Calculated properties

compound & symmetry & system & theory & remark & result \\
\hline
Ba$_2$FeLaO$_6$ & Fm-3m & - & hybrid DFT (HSE06) & not the ground state & volume 14.7 Å3/atom \\
BaMn$_2$P$_2$ & P-3m1 & - & hybrid DFT (HSE06) & doubtful: it relaxed to a cell whose proportions differ from the given one's by over 8% & E$_{form}$ -0.87 eV per atom \\
HgTe & Pnma & - & PET-OMat-S+D3(BJ) (machine-learned potential) & - & highest phonon frequency at q = 0 for the cell used in the calculation 146.8 1/cm \\
AuCa$_3$N & Pm-3m & +1.2% uniaxial strain along [001] & PET-MAD-S 1.6 (machine-learned potential) & without LO-TO splitting & top zone-centre optical mode 349 1/cm \\
HfPt$_2$ & Cmcm & - & SevenNet-0 (machine-learned potential) & without LO-TO splitting & top zone-centre optical mode 138 1/cm \\
Pt2CuIn & Fm-3m & - & DFT-PBEsol & - & density of states within about 0.2 eV of the Fermi energy 0.446 states/eV per atom; average Fermi velocity 7.266 10⁵ m/s; free-carrier plasma energy averaged over all directions 7.005 eV; mean ρ$_0$ × λ over crystal directions 8.348 10⁻¹⁶ Ω m²; relative total energy (I4/mmm phase taken as zero) 82.30 meV per atom \\
ordered Hf$_{0.2}$Zr$_{0.8}$S$_{0.6}$Se$_{1.4}$ & P3m1 & - & CHGNet 0.3.0+D3(BJ) (machine-learned potential) & - & volume 23.8 Å3/atom \\
ZrSbSe & Immm & - & DFT (LDA) & without LO-TO splitting & top zone-centre optical mode 254 1/cm \\
HfInZr & P4/nmm & -3.6% biaxial strain in the (110) plane & hybrid DFT (HSE06) & - & computed band-gap energy 0.00 eV \\
Co$_4$SnZr & F-43m & - & hybrid DFT (HSE06) & - & volume 14.7 Å3/atom \\
C$_2$TiV$_3$ & P3m1 & - & DFT (r2SCAN) & - & (ρλ)_c 14.37 10⁻¹⁶ Ω m² \\
LiO$_3$Ru & Pmmm & - & BEEF-vdW & - & density of states within about 0.2 eV of the Fermi energy 0.730 states/eV per atom \\
SrAuIn2Ge & I4mm & - & rev-vdW-DF2 & - & E$_{form}$ -0.48 eV per atom \\
K$_2$O$_3$Pd & C2/m & - & r2SCAN+rVV10 & - & volume 13.8 Å3/atom \\
MoNa$_2$O$_2$S$_2$ & C2/c & - & HISS & doubtful: it relaxed to a cell whose proportions differ from the given one's by over 8% & computed lowest direct band-gap energy E$_{dir}$ 3.437 eV \\
MgO$_2$Sr & P3$_1$21 & - & DFT-PBEsol & - & conduction-band effective mass 0.38 mₑ \\